* Sb3GaN2As2 (space group Amm2): r2SCAN formation enthalpy 0.38 eV/atom